Calculated properties

ordered Zr3Sn0.5Si0.5 in Pm-3, No. 200
functional: r²SCAN
D(E) averaged from about 0.4 eV below to about 0.4 eV above EF: 1.180 states/eV per atom
highest Γ-point phonon frequency of the simulation cell: 237.1 cm-1
alloy formation enthalpy from the Pm-3n parent compounds Zr3Si and Zr3Sn: 16.36 meV/atom

TiMoS3Se in P3m1, No. 156, +2.25% strain applied along the [11-20] axis
functional: GFN1-xTB (tight binding)
remark: doubtful: it relaxed to a cell whose proportions differ from the given one's by over 8%
V/N: 18.3 Å³ per atom

Ti3S3Se2Te in R3, No. 146, pressurized to 1 GPa
functional: rVV10
D(E) averaged from about 0.2 eV below to about 0.2 eV above EF: 0.349 states/eV per atom

TiRh2Ge2 in I4/mmm, +2% biaxial strain in the (001) plane
functional: PET-OMat-S (machine-learned potential)
strain energy: 7.244 meV/atom
average in-plane stress (tensile positive): 3.392 GPa